Pd4Ni2SnGe2 (space group Pm)
functional: r2SCAN
average bond length from Ge to its 9 closest atoms: 2.517 Å
average bond length from Sn to its 9 closest atoms: 2.704 Å

monoclinic Ti2TaPd3SiGe2 (space group Pm, No. 6)
functional: r2SCAN
average bond length from Ge to its 9 closest atoms: 2.625 Å
average bond length from Si to its 9 closest atoms: 2.600 Å

orthorhombic Sr2Ca2SnGe (space group Pmn21, No. 31)
functional: PBEsol
average bond length from Ge to its 9 closest atoms: 3.321 Å